DFT results

We ran r²SCAN on Pd2Si [P-62m] (Fe2P-type, uniaxial tension along [2-1-10], other stress components relaxed) and found that its strain perpendicular to both the pulling direction and [0001] at 1% axial extension is -0.3 %, its strain perpendicular to both the pulling direction and [0001] at 2.5% axial extension is -1.0 %, its strain perpendicular to both the pulling direction and [0001] at 5% axial extension is -2.0 %, its strain perpendicular to both the pulling direction and [0001] at 7.5% axial extension is -2.8 %, its strain perpendicular to both the pulling direction and [0001] at 10% axial extension is -3.3 % and its strain perpendicular to both the pulling direction and [0001] at 12.5% axial extension is -3.7 %.

When the ALD surface step Ti(CH3CH(CH3)O)* → Ti* + CH3CH(CH3)O* on the Si/Ti-terminated Ti5Si3(0001) slab is calculated with rev-vdW-DF2 (remark: this method missed its lab check; the program warned about an electronic state), the intrinsic activation energy of the surface step, from the adsorbed reactant is 0.68 eV.

When substitutional O on the Si site at the (4,4) quadruple Shockley stacking fault on the (0001) plane in SiC [P63mc] (4H host, Zhdanov sequence running toward the Si-terminated surface, 0 charge state, energy zero at its bulk hexagonal site) is calculated with PBEsol on rescaled r2SCAN geometries (VASP) (remark: not checked against measurements), the site energy E_site in hexagonal (ABA) stacking at a distance of 0.9 Å from the central plane of the fault in the anion-face direction is -0.010 eV and the site energy at 1.6 Å from the fault center toward the cation face (cubic stacking) is -0.011 eV.

We ran HSEsol on the Sb-Zn pair (SbSn–ZnSn) in rutile SnO2 (global-minimum configuration found for each charge state) (remark: not checked against measurements) and found that its relaxation volume ΔV_rel of the 0 charge state is -1.3 Å^3.